Simulation summary

PET-OMat-S (machine-learned potential) gives the Fe_Ni defect in CoNi₂Ga₆ in No. 164 (1 of 8 replaced) an energy of substitution of 1.03 eV.
PBEsol gives the Zn_Cd defect (site 5 of 5) in ordered CdSe₀.₃₇₅Te₀.₆₂₅ in No. 8 (1 of 16 replaced) an energy of substitution of -0.04 eV.